Calculated properties

compound & space group & case & functional & remark & hole eff. mass (directional harmonic avg.) [m0] \\
\hline
ZrMoWO8 & Cm & +1.5% uniaxial strain along [010] & GLLB-SC & doubtful & 2.367 \\